compound; symmetry; system; theory; remark; result
SrLaKSSe2; Cmcm, No. 63; -; PET-OMAD-S (machine-learned potential); -; volume 60 A^3/atom
NaMgBO3; P-1, No. 2; -; r2SCAN; -; heat of formation -2.6 eV/atom
InAl2P2As; P3m1; +4.5% biaxial strain in the (10-10) plane; PBEsol; -; calculated bandgap energy 0.3 eV
BeGaAlTe4; I-4; +0.8% biaxial strain in the (001) plane; PET-MAD-S 1.6+D3(BJ) (machine-learned potential); without LO-TO splitting; ω_max(Γ) 444 cm⁻¹
AlIrZn2; I-4m2, No. 119; -; r2SCAN+SOC; -; calculated bandgap energy 0.0 eV
AlB3N4; P-4m2, No. 115; -; HSE06; without LO-TO splitting; ω_max(Γ) 1207 cm⁻¹
KLi2Sb; Fm-3m, No. 225; -; PET-OMat-S (machine-learned potential); -; "isotropic aggregate V_P 3.649 km s⁻¹; isotropic aggregate V_S 1.996 km s⁻¹; elastic-constant Debye temperature T_D 231.5 K"
TaRu3; P63/mmc; -; vdW-DF3-opt1; -; mean density of states in a window of roughly ±0.2 eV centred on E_F 1.255 states/eV per atom